| compound | symmetry | system | functional | remark | result |
|---|---|---|---|---|---|
| Y5RuAl4 | P4/mmm | - | HSE06 | - | density of electronic states g(E) within roughly 0.2 eV on either side of the Fermi level 0.263 states/eV per atom |
| orthorhombic Cu<sub>2</sub>Si | Immm, No. 71 | - | r²SCAN | - | density of electronic states g(E) within roughly 0.2 eV on either side of the Fermi level 0.255 states/eV per atom; mean Fermi speed 8.619 10⁵ m/s; Hill shear modulus 47.59 GPa; Hill-averaged Young's modulus 128.9 GPa; isotropic Poisson ratio (VRH) 0.355; longitudinal wave velocity of the polycrystalline aggregate 5.428 km/s |
| orthorhombic WPt<sub>2</sub> | Immm, No. 71 | +3% equibiaxial strain in (001) | r²SCAN | - | density of electronic states g(E) within roughly 0.2 eV on either side of the Fermi level 0.548 states/eV per atom; mean Fermi speed 5.612 10⁵ m/s; strain energy per atom 48.35 meV atom⁻¹; mean in-plane stress σ<sub>∥</sub> (positive = tensile) 16.10 GPa |
| cubic VW | Fd-3m, No. 227 | +0.75% equibiaxial strain in (111) | optB88-vdW | - | density of electronic states g(E) within roughly 0.2 eV on either side of the Fermi level 0.885 states/eV per atom; mean Fermi speed 5.227 10⁵ m/s |
| tetragonal La<sub>5</sub>Ag | P4/mmm, No. 123 | +3% (110) biaxial strain, out-of-plane dimension fixed | HSE06 | - | density of electronic states g(E) within roughly 0.2 eV on either side of the Fermi level 1.436 states/eV per atom; strain energy per atom 11.35 meV atom⁻¹; mean in-plane stress σ<sub>∥</sub> (positive = tensile) 1.607 GPa |
| rock-salt lanthanum monoxide | Fm-3m, No. 225 | -3% equibiaxial strain in (001) | HISS+SOC | - | density of electronic states g(E) within roughly 0.2 eV on either side of the Fermi level 0.377 states/eV per atom; mean Fermi speed 9.432 10⁵ m/s |
| Cu3Au-type TiIr<sub>3</sub> | - | - | HSE06 | - | density of electronic states g(E) within roughly 0.2 eV on either side of the Fermi level 0.486 states/eV per atom; mean Fermi speed 5.732 10⁵ m/s |
| Zr2VC | P-6m2 | on the lattice of Zr2TiC | r2SCAN+SOC | - | density of electronic states g(E) within roughly 0.2 eV on either side of the Fermi level 1.027 states/eV per atom |
| B31 nickel monosilicide | - | - | HSE06 | doubtful | density of electronic states g(E) within roughly 0.2 eV on either side of the Fermi level 0.203 states/eV per atom |
| monoclinic Pb<sub>5</sub>Si<sub>3</sub> | Pm, No. 6 | - | vdW-DF2 | - | density of electronic states g(E) within roughly 0.2 eV on either side of the Fermi level 0.234 states/eV per atom |
| tetragonal Ca<sub>2</sub>IrAgC | P4/mmm, No. 123 | - | vdW-DF-cx | - | density of electronic states g(E) within roughly 0.2 eV on either side of the Fermi level 0.361 states/eV per atom |
| tetragonal ZrNi<sub>2</sub>Si<sub>2</sub> | I4/mmm, No. 139 | at 2.5 GPa | GGA-PBEsol | - | density of electronic states g(E) within roughly 0.2 eV on either side of the Fermi level 0.582 states/eV per atom; Hill shear modulus 91.51 GPa; Hill-averaged Young's modulus 237.6 GPa; elastic constant C<sub>11</sub> 289.6 GPa; elastic constant C<sub>12</sub> 122.8 GPa; elastic constant C<sub>13</sub> 159.6 GPa |
| tetragonal CaCo<sub>2</sub>Si<sub>2</sub> | I4/mmm, No. 139 | at the lattice parameters of CaAg<sub>2</sub>Si<sub>2</sub> | TM | - | density of electronic states g(E) within roughly 0.2 eV on either side of the Fermi level 0.562 states/eV per atom; DOS spin polarization near E<sub>F</sub> 13.79 %; maximum atom-resolved spin moment 0.576 μB |
| anti-CdI2-type Ti2O | P-3m1 | -2% uniaxial strain along [1-100] | GGA-PBEsol | - | density of electronic states g(E) within roughly 0.2 eV on either side of the Fermi level 0.364 states/eV per atom; mean Fermi speed 3.741 10⁵ m/s; strain energy per atom 4.213 meV atom⁻¹; σ (uniaxial, tension positive) -5.670 GPa |
| tetragonal Nb<sub>5</sub>Ru | P4/mmm, No. 123 | +0.8% strain applied along the [100] axis | rVV10 | - | density of electronic states g(E) within roughly 0.2 eV on either side of the Fermi level 0.838 states/eV per atom; strain energy per atom 0.547 meV atom⁻¹; σ (uniaxial, tension positive) 1.307 GPa |
| tetragonal CoNiTe<sub>2</sub>O<sub>2</sub> | P4mm, No. 99 | +1.2% equibiaxial strain in (001) | TASK | - | density of electronic states g(E) within roughly 0.2 eV on either side of the Fermi level 0.516 states/eV per atom; DOS spin polarization near E<sub>F</sub> -9.24 %; maximum atom-resolved spin moment 2.507 μB |